Calculated properties

PBEsol gives B1 SrTe (remark: without LO-TO splitting) a maximum zone-center phonon frequency (no LO-TO splitting) of 120 1/cm.

PET-OMAD-S (machine-learned potential) gives PbSnSeTe (R3m) (remark: without LO-TO splitting) a maximum zone-center phonon frequency (no LO-TO splitting) of 120 1/cm.